DFT results

Formula; Symmetry; Method; Result
Pd5AgAs; P4/mmm; r²SCAN; "volume-specific absorption cross-section σ_abs/V of a small sphere in H₂O (400–700 nm) 18 μm²/μm³; volume-specific absorption cross-section σ_abs/V of a small sphere in H₂O (700–1350 nm) 5.0 μm²/μm³"
dinickel boride; I4/mcm; r²SCAN; mean ε2 over 800–2500 nm (interband only, no Drude term) 27
PrGdCl3; C2/m; r²SCAN+rVV10; energy separation to the next valence band of the same spin 0.14 eV
Pt4AgZn5; P4/mmm; r²SCAN; density of states at the Fermi level with spin-orbit coupling 0.22 per eV per atom
strontium iron niobate; Fm-3m; r²SCAN+U; atomic volume 13 A^3/atom
Ti5Si2As2; Cmce; r²SCAN; atomic volume 16 A^3/atom
Li7Pb2; P-3m1; r²SCAN; ΔHf -0.4 eV/atom
Li3WRh4; I4/mmm; r²SCAN; "principal EFG component Vzz at the W site -2.28 ×10²¹ V/m²; η of the EFG at W 0.00; principal EFG component Vzz at the Rh site -5.49 ×10²¹ V/m²; η of the EFG at Rh 0.54"
YMg8Ag4; I4/mmm; r²SCAN; "real part of the relative permittivity at 633 nm -9.7; dielectric loss factor ε″ at 633 nm wavelength 11"
CePdSn; Pnma; r²SCAN; "Sn 5s PDOS per atom integrated over occupied states 1.3; barycentre of the filled part of the Sn 5s band referenced to the Fermi energy -7.43 eV; Sn 5p PDOS per atom integrated over occupied states 2.8; barycentre of the filled part of the Sn 5p band referenced to the Fermi energy -2.19 eV"
Mg8PdAu2; Immm; r²SCAN; "mean atoms-in-molecules (AIM) charge on Mg 1.45 e; mean atoms-in-molecules (AIM) charge on Pd -4.18 e; mean atoms-in-molecules (AIM) charge on Au -3.73 e"
Cs2KV2F7; I4/mmm; r²SCAN+U; atomic volume 17 A^3/atom
Mg2RhGa3; P6_3/mmc; r²SCAN; "smallest gallium–gallium separation d_min 2.59 Å; first-neighbor distance r(Rh–Ga) 2.59 Å; first-neighbor distance r(Mg–Ga) 2.97 Å"
VCrAlC; R3m; r²SCAN; calculated bandgap energy 0.0 eV
Co2Rh5Ir3; C2/m; r²SCAN; density of states at the Fermi level 1.12 per eV per atom
LiNpCl5; C2/c; r²SCAN+U; magnetic moment at the Np site 2.86 Bohr magnetons